Computed values

crystal & symmetry & method & result & measured \\
\hline
Si2CNF & P3m1, #156 & r²SCAN+rVV10 & calculated density 3.05 g/cm3; ΔE vs. competing phases 130 meV atom⁻¹; E_coh 5.93 eV atom⁻¹ & - \\
iron carbide Fe7C3 & P63mc, #186 & r2SCAN & calculated density 7.77 g/cm3; ΔE vs. competing phases 200 meV atom⁻¹; E_coh 5.35 eV atom⁻¹; N(E_F) 0.46 per eV per atom & density 7.61 g/cm³ (hexagonal, 300 K) \\
Rh3SeI7 & P3m1, #156 & r²SCAN+rVV10 & calculated density 6.50 g/cm3; ΔE vs. competing phases 36 meV atom⁻¹; E_coh 3.10 eV atom⁻¹ & - \\
V-Pt compound V2Pt & Fm-3m, #225 & PBE & calculated density 9.32 g/cm3; ΔE vs. competing phases 676 meV atom⁻¹; E_coh 5.24 eV atom⁻¹; N(E_F) 1.55 per eV per atom & - \\
ZnSi(OH)6 & P21 & r²SCAN+rVV10 & calculated density 3.41 g/cm3; ΔE vs. competing phases 14 meV atom⁻¹; E_coh 4.26 eV atom⁻¹ & - \\
TiTaCo & Fddd & PBE & calculated density 10.47 g/cm3; ΔE vs. competing phases 28 meV atom⁻¹; N(E_F) 1.21 per eV per atom & - \\
manganese dibromide (MnBr2) & P-1, #2 & r²SCAN+rVV10 & calculated density 4.36 g/cm3; ΔE vs. competing phases 45 meV atom⁻¹; E_coh 3.32 eV atom⁻¹ & MnBr2 (P-3m1): density 4.385 g/cm³ (298 K, specific gravity 25/4 C), cohesive energy 3.09 eV per atom (heats of formation) \\
lanthanum tungsten nitride La2WN2 & P4/nmm, #129 & r2SCAN & calculated density 8.97 g/cm3; ΔE vs. competing phases 146 meV atom⁻¹; E_coh 6.15 eV atom⁻¹; N(E_F) 0.30 per eV per atom & - \\
Ru2IrO6 & P42/mnm & PBE & calculated density 8.45 g/cm3; ΔE vs. competing phases -13 meV atom⁻¹; E_coh 5.36 eV atom⁻¹; N(E_F) 0.48 per eV per atom & - \\
cadmium molybdenum bromide CdMoBr6 & P312, #149 & r²SCAN+rVV10 & calculated density 4.88 g/cm3; ΔE vs. competing phases 20 meV atom⁻¹; E_coh 2.81 eV atom⁻¹; N(E_F) 0.54 per eV per atom & - \\
Ni2K2Te2F & I4/mmm, #139 & r²SCAN+rVV10 & calculated density 4.78 g/cm3; ΔE vs. competing phases 349 meV atom⁻¹; E_coh 3.38 eV atom⁻¹; N(E_F) 0.17 per eV per atom & - \\
Pa-Hf-Ru compound PaHfRu2 & Fm-3m, #225 & r2SCAN & calculated density 13.72 g/cm3; E_coh 6.78 eV atom⁻¹; N(E_F) 1.195 per eV per atom & - \\
beta-nickel(II) oxalate & - & r²SCAN+U & calculated density 3.54 g/cm3; ΔE vs. competing phases 88 meV atom⁻¹ & - \\
KReO2(CN)2 & P4/mmm & r2SCAN & calculated density 3.81 g/cm3; ΔE vs. competing phases 196 meV atom⁻¹; E_coh 5.56 eV atom⁻¹; N(E_F) 0.13 per eV per atom & - \\
V2O3 & C2/m & r²SCAN+U & calculated density 4.18 g/cm3; ΔE vs. competing phases 212 meV atom⁻¹; N(E_F) 0.12 per eV per atom & V2O3 (corundum, R-3c): density 4.87 g/cm³ (given as specific gravity) \\
strontium osmium boride SrOsB & P4/mmm, #123 & r2SCAN & calculated density 7.63 g/cm3; ΔE vs. competing phases 873 meV atom⁻¹; E_coh 4.75 eV atom⁻¹; N(E_F) 0.69 per eV per atom & - \\